Computed values

Compound & Case & Functional & d$_{min}$(N_ads-Ge_surf) [Å] & Largest change in C-N bond length on adsorption [Å] & Largest change in C-H bond length on adsorption [Å] \\
\hline
HNEt2 adsorbed on bare Ge(100), with buckled dimers (p(2×2)) & associative (non-dissociative) adsorption at 0.78 nm⁻² & r2SCAN+rVV10 & 2.11 & 0.035 & -0.013 \\